First-principles data

[r2SCAN+SOC] AuIn (P63/mmc), (10-10) surface, 7.4 Å film: E_vac − E_F = 4.01 eV
[DFT-LDA] Mn3Co3Si2 (R3m), (11-20) surface, 5.9 Å film: E_vac − E_F = 4.31 eV